Q: What does r²SCAN+rVV10 give for the Mn-Cr-Ir compound MnCrIr$_{6}$ (space group P$\bar{6}$m2)?
A: The calculated band gap is 0.00 eV.

Q: What does MS-B86bl give for a neutral hafnium-site vacancy (next to 3 C and 3 N) in Hf$_{8}$C$_{5}$N$_{3}$ (space group R$\bar{3}$m) (32-atom cell)?
A: The density of states within about 0.4 eV of the Fermi level is 0.123 states/eV per atom.

Q: What does r2SCAN meta-GGA give for iron on the cobalt site in Co-Ga compound CoGa$_{2}$ (space group Fddd) (1 in 12)?
A: The density of states within about 0.4 eV of the Fermi level is 0.496 states/eV per atom, the spin polarisation near the Fermi level is -12.99 %, the net spin moment of the cell is 4.341 μB and the largest spin moment on one atom is 2.257 μB.

Q: What does r2SCAN meta-GGA give for germanium on the arsenic site in Nb$_{3}$AsTe$_{3}$ (space group P6$_{3}$/m) (1 in 6)?
A: The lattice constant a is 10.50 Å, the lattice constant c is 3.584 Å, the mean distance from the doped site to its 6 nearest neighbours is 2.675 Å and the change in volume per atom is 0.146 %.

Task: estimate the CHGNet 0.3.0 (machine-learned potential) result for Na$_{2}$Pb$_{25}$Se$_{27}$ (sodium lead selenide) (space group Immm) (close pair).
Answer: interaction energy of the pair (negative for attraction) 0.053 eV

Q: What does PET-OMat-S (machine-learned potential) give for CuZnAs (space group P63mc)?
A: The elastic constant C44 is 12.99 GPa, the Poisson's ratio (Hill average) is 0.341, the longitudinal speed of sound in a polycrystal is 4.091 km/s, the transverse speed of sound in a polycrystal is 2.010 km/s and the elastic Debye temperature is 254.1 K.

Q: What does HSE06 hybrid DFT give for nickel on the zinc site in Zr-Ru-Zn compound Zr$_{3}$RuZn$_{2}$ (space group P$\bar{3}$m1) (1 in 12)?
A: The calculated gap between filled and empty levels is 0.000 eV.

Task: estimate the DFT (PBEsol) result for germanium on the indium site in Ba-Pt-In compound Ba$_{5}$Pt$_{2}$In (space group Fmmm) (1 in 4).
Answer: density of states within about 0.4 eV of the Fermi level 0.735 states/eV per atom